Simulation summary

NaCl-type SnAs, (110)-oriented surface, thickness t = 8.1 Å
functional: r2SCAN
work function: 4.95 eV

tetragonal PtCu8 (space group I4/mmm), (001)-oriented surface, thickness t = 7.3 Å
functional: PBEsol
work function: 4.76 eV

Cu2Sb-type MnAlGe (space group P4/nmm), (100) surface, 7.7 Å film
functional: PBEsol
work function: 4.66 eV

tetragonal Ti3TaIn2 (space group P4/mmm), (110)-oriented surface, thickness t = 9.3 Å
functional: WC
work function: 4.43 eV

orthorhombic ScHfZr2 (space group Pnma), (001)-oriented surface, thickness t = 12.8 Å
functional: r2SCAN
work function: 3.18 eV

rhombohedral V6Mo (space group R-3), (11-20)-oriented surface, thickness t = 11.1 Å
functional: SCAN+rVV10
work function: 4.25 eV

tetragonal Ti2Ga3 (space group P4/m), (110)-oriented surface, thickness t = 17.6 Å
functional: HSE06
work function: 3.68 eV

Sn, (110) thin film, approx. thickness 8 Å, Si instead of the outermost Sn
functional: PBEsol
work function: 4.07 eV

tetragonal Sc5Sb4S (space group I4/mmm), (110)-oriented surface, thickness t = 5.7 Å
functional: HSE06
work function: 3.84 eV

CaAu2GaAl, (100) thin film, approx. thickness 8 Å, Mg instead of the outermost Al
functional: PBEsol
work function: 3.65 eV

MgY2Rh3 (space group P-3m1), (10-10) surface, 4.0 Å film
functional: HSE06
work function: 3.04 eV

tetragonal HfTiCu (space group P4/nmm), (110)-oriented surface, thickness t = 8.6 Å
functional: HSE06
work function: 4.08 eV

Sc3SeS2 (space group Immm), (001) surface, 5.6 Å film
functional: PBEsol
work function: 2.88 eV

AgIn5 (space group P4/mmm), (110) surface, 9.2 Å film
functional: r2SCAN+rVV10
work function: 4.12 eV

monoclinic Sc4FeTe (space group C2/c), (001)-oriented surface, thickness t = 10.1 Å
functional: optPBE-vdW
work function: 3.43 eV

orthorhombic HfTi2N2 (space group Immm), (100)-oriented surface, thickness t = 6.2 Å
functional: r2SCAN
work function: 3.20 eV